Computed values

mBJ run on Hf2GeSiO8 [I-4], Ta substituting for Hf (site 2 of 2), 1 in 4 finished: net spin magnetization integrated over the cell = 1 μB, largest atomic spin magnetic moment = 0.844 μB
LDA run on Sr₂Sc₂CAs₂ [P-6m2], neutral vacancy on the Sc sublattice (6-fold site), 28-atom cell, from the pure elements (remark: doubtful: it includes the strain energy of another functional's geometry) finished: E_form = 4.45 eV